- triclinic FeO(O2)(SO4) [#2]: r2SCAN+rVV10 elastic modulus c45 -0.4 GPa, elastic modulus c46 -3.5 GPa, elastic modulus c56 -0.2 GPa
- monoclinic Ru2O2F3 [#15]: r²SCAN elastic modulus c44 129 GPa, elastic modulus c55 59.2 GPa, elastic modulus c66 66.9 GPa, elastic modulus c15 24.6 GPa, elastic modulus c25 -38.5 GPa, elastic modulus c35 -25.9 GPa
- monoclinic C8H6Cl4CuN4 [#14]: r2SCAN+rVV10 elastic modulus c46 -2.6 GPa
- monoclinic Sc8MgIr2 [#12]: r²SCAN elastic modulus c46 -7.3 GPa
- hexagonal TaCoAl [#189]: r²SCAN elastic modulus c11 317 GPa, elastic modulus c12 128 GPa, elastic modulus c13 151 GPa, elastic modulus c33 289 GPa, elastic modulus c44 138 GPa
- AgCuPtF6 [P42nm]: r²SCAN (remark: elastically unstable) elastic modulus c11 70.9 GPa, elastic modulus c12 62.8 GPa, elastic modulus c13 67.1 GPa, elastic modulus c33 113 GPa, elastic modulus c44 -1.6 GPa, elastic modulus c66 32.9 GPa
- monoclinic La2YC6 [#12]: r²SCAN elastic modulus c11 242 GPa, elastic modulus c12 41.4 GPa, elastic modulus c13 110 GPa, elastic modulus c22 147 GPa, elastic modulus c23 67.4 GPa, elastic modulus c33 132 GPa
- Sc6AuAl5 [Cmmm]: r²SCAN elastic modulus c11 167 GPa, elastic modulus c12 7.2 GPa, elastic modulus c13 85.2 GPa, elastic modulus c22 166 GPa, elastic modulus c23 82.0 GPa, elastic modulus c33 90.4 GPa
- La2Pd6AuB [C2/m]: r²SCAN elastic modulus c44 29.4 GPa, elastic modulus c55 25.8 GPa, elastic modulus c66 46.6 GPa, elastic modulus c15 22.2 GPa, elastic modulus c25 -22.1 GPa, elastic modulus c35 15.1 GPa
- orthorhombic Mn3Pd5 [#65]: r²SCAN elastic modulus c11 203 GPa, elastic modulus c12 135 GPa, elastic modulus c13 131 GPa, elastic modulus c22 205 GPa, elastic modulus c23 106 GPa, elastic modulus c33 202 GPa
- monoclinic Ca3MgCu [#11]: r²SCAN elastic modulus c44 14.2 GPa, elastic modulus c55 10.4 GPa, elastic modulus c66 18.5 GPa, elastic modulus c15 0.2 GPa, elastic modulus c25 4.1 GPa, elastic modulus c35 -6.3 GPa
- orthorhombic VCr2Ru5 [#42]: r²SCAN elastic modulus c11 398 GPa, elastic modulus c12 158 GPa, elastic modulus c13 199 GPa, elastic modulus c22 451 GPa, elastic modulus c23 143 GPa, elastic modulus c33 415 GPa
- hexagonal CaPd6Si4 [#187]: r²SCAN elastic modulus c11 230 GPa, elastic modulus c12 122 GPa, elastic modulus c13 137 GPa, elastic modulus c33 200 GPa, elastic modulus c44 65.1 GPa
- trigonal diiron silicide (Fe2Si) [#164]: r²SCAN elastic modulus c11 458 GPa, elastic modulus c12 155 GPa, elastic modulus c13 123 GPa, elastic modulus c33 457 GPa, elastic modulus c44 140 GPa, elastic modulus c14 -25.3 GPa
- monoclinic ZnMnSi2O6 [#15]: r2SCAN+U elastic modulus c46 2.3 GPa
- orthorhombic TaV2Pt [#40]: r²SCAN elastic modulus c44 150 GPa, elastic modulus c55 92.3 GPa, elastic modulus c66 93.1 GPa